MgF2(101) grown on Cs2S(101) / r2SCAN+rVV10 / work of separation (WoS) 0.433 J m-2 / shortest film–substrate distance 2.48 angstrom / interface dipole (ID) 2.03 eV
Ti2AlC(0001) grown on MgGeAs2(100) / r2SCAN+rVV10 / shortest film–substrate distance 2.48 angstrom / interface dipole (ID) 0.824 eV
In(101) grown on NiAl(110), coincidence cell 2 / r2SCAN+rVV10 / work of separation (WoS) 1.76 J m-2 / shortest film–substrate distance 2.63 angstrom / V_CPD -0.855 eV
P63/mmc MoSe2(0001) on R-3c CaCO3(0001) / r2SCAN+rVV10 with HSE06 band edges / VBM of MoSe2 relative to CaCO3 1.88 eV / CBM of MoSe2 relative to CaCO3 -3.85 eV
Na in contact with ZnTe(110) / r2SCAN with HSE06 band edges (remark: this method failed a lab check: a barrier's change between two contacts on one III–V crystal; this method failed a lab check: a barrier's change between two nitrides or other such compounds on Si or Ge) / barrier height ΦBn 0.467 eV / barrier height ΦBp 1.49 eV
PdCu3(110) grown on rhombohedral LaAlO3(11-20) / r2SCAN+rVV10 / shortest film–substrate distance 1.85 angstrom / interface dipole (ID) 0.323 eV
Ga0.8125In0.1875As/Al0.5Ga0.5As0.3125P0.6875 heterojunction, pseudomorphic on GaAs(001) / HSE06 + spin-orbit coupling / CBM of Al0.5Ga0.5As0.3125P0.6875 relative to Ga0.8125In0.1875As 0.227 eV / VBM of Ga0.8125In0.1875As relative to Al0.5Ga0.5As0.3125P0.6875 0.564 eV / calculated Eg(In0.1875Ga0.8125As) 1.03 eV / calculated Eg(Al0.5Ga0.5As0.3125P0.6875) 1.83 eV
ZnV2O6(001) grown on SiGe(110) / r2SCAN+rVV10 / work of separation (WoS) 0.790 J m-2 / shortest film–substrate distance 1.71 angstrom / interface dipole (ID) -0.205 eV
V2GaC(0001) grown on Ni3Sn4(100) / r2SCAN+rVV10 / work of separation (WoS) 3.39 J m-2 / shortest film–substrate distance 2.34 angstrom / V_CPD 0.328 eV
ferroelectric orthorhombic ZrO2(110) grown on Ba3SiO5(112), coincidence cell 2 / r2SCAN+rVV10 / work of separation (WoS) 1.53 J m-2 / shortest film–substrate distance 1.97 angstrom / interface dipole (ID) 1.78 eV
vertical MgAl2S4/WSi2N4 heterostructure of monolayers / r2SCAN+rVV10 with HSE06 band edges (remark: this method failed a lab check: barrier for holes) / VBM of WSi2N4 relative to MgAl2S4 0.268 eV
two-layer AuI / r2SCAN+rVV10 / reversible work of separation per unit interface area 0.270 J m-2 / shear stiffness per unit area 14.5 GPa/nm / interlayer gap measured between outermost atom centers 2.77 angstrom
film of InSe(0001) (P-6m2) on ScAlN2(010) [wurtzite (10-10)] / r2SCAN+rVV10 with HSE06 band edges / VBM of InSe relative to ScAlN2 -0.455 eV / CBM of InSe relative to ScAlN2 -3.56 eV
HfIr3(100) grown on LaN(100) / r2SCAN+rVV10 / shortest film–substrate distance 2.10 angstrom / interface dipole (ID) 2.78 eV
AuSn(10-10) grown on SrPd5(10-10) / r2SCAN+rVV10 / work of separation (WoS) 3.27 J m-2 / shortest film–substrate distance 2.52 angstrom / V_CPD -0.983 eV
Fm-3m TiN(100) on Pm-3m LaAlO3(110) / r2SCAN+rVV10 (remark: this method failed a lab check: work of separation) / work of separation (WoS) 1.28 J m-2
film of LaCuOS(102) on Sb2Se3(100) / r2SCAN+rVV10 with HSE06 band edges / VBM of LaCuOS relative to Sb2Se3 0.752 eV / CBM of LaCuOS relative to Sb2Se3 2.27 eV
Ta3AlC2(0001) grown on KLaTe2(0001) / r2SCAN+rVV10 (remark: this method failed a lab check: work of separation) / work of separation (WoS) 0.326 J m-2
trigonal SiO2(01-11) grown on MnF2(100) / r2SCAN+rVV10 / work of separation (WoS) 0.595 J m-2 / shortest film–substrate distance 1.63 angstrom / interface dipole (ID) -0.554 eV
In0.125Al0.5Ga0.375As/In0.3125Ga0.6875As0.4375P0.5625 on In0.375Al0.625As(001) / HSE06 + spin-orbit coupling / CBM of In0.3125Ga0.6875As0.4375P0.5625 relative to In0.125Al0.5Ga0.375As -0.287 eV / VBM of In0.125Al0.5Ga0.375As relative to In0.3125Ga0.6875As0.4375P0.5625 -0.0997 eV / calculated Eg(In0.125Al0.5Ga0.375As) 1.55 eV / calculated Eg(In0.3125Ga0.6875As0.4375P0.5625) 1.16 eV
Ga(010)/LiNbO3(11−20) / r2SCAN+rVV10 / vertical distance across the interface 1.69 angstrom
KNbO3/YIn0.5Sc0.5O3 heterojunction, pseudomorphic on Ba0.5Sr0.5TiO3(001) / a dielectric-dependent hybrid + spin-orbit coupling / VBM of KNbO3 relative to YIn0.5Sc0.5O3 0.177 eV / calculated Eg(KNbO3) 2.94 eV / calculated Eg(YSc0.5In0.5O3) 6.50 eV
CuAl2(110) grown on bcc W(110) / r2SCAN+rVV10 / work of separation (WoS) 4.17 J m-2 / shortest film–substrate distance 2.61 angstrom / V_CPD -0.520 eV
Cu(110) grown on NiAl(110) / r2SCAN+rVV10 / work of separation (WoS) 3.05 J m-2 / shortest film–substrate distance 2.38 angstrom / V_CPD -0.365 eV
NdN(100) grown on AlAs(100) / r2SCAN+rVV10 / work of separation (WoS) 1.50 J m-2 / shortest film–substrate distance 1.86 angstrom / interface dipole (ID) -2.45 eV
Al1 Cu4(201) slab (space group #198) / r2SCAN meta-GGA / work function Φ 4.48 eV
Th2N2Te(103) grown on cubic GeTe(110) / r2SCAN+rVV10 / work of separation (WoS) 0.699 J m-2 / shortest film–substrate distance 1.95 angstrom / interface dipole (ID) -0.815 eV
MoO3(100) grown on DyNiSb(110) / r2SCAN+rVV10 / work of separation (WoS) 1.93 J m-2 / shortest film–substrate distance 2.00 angstrom / interface dipole (ID) 2.75 eV
β-Ga2O3/β-AlGa0.5In0.5O3 heterojunction, pseudomorphic on β-Al0.75In0.25GaO3(001) / a dielectric-dependent hybrid + spin-orbit coupling / CBM of β-AlGa0.5In0.5O3 relative to β-Ga2O3 0.167 eV / calculated Eg(β-Ga2O3) 5.04 eV / calculated Eg(β-AlGa0.5In0.5O3) 5.14 eV
cubic La2O3(110) contacted by PrMg(110) / r2SCAN+rVV10 with HSE06 band edges (remark: this method failed a lab check: a barrier's change between two metals on one substrate; 4f levels left out) / barrier height ΦBn 0.807 eV / barrier height ΦBp 4.10 eV
PtTeSe on antimonene / r2SCAN+rVV10 with HSE06 band edges (remark: this method failed a lab check: barrier for holes) / VBM of antimonene relative to PtTeSe 0.446 eV
BaGeO3(001) contacted by tetragonal YSi2(103) / r2SCAN+rVV10 with HSE06 band edges (remark: this method failed a lab check: a barrier's change between two metals on one substrate) / barrier height ΦBn 0.890 eV / barrier height ΦBp 4.61 eV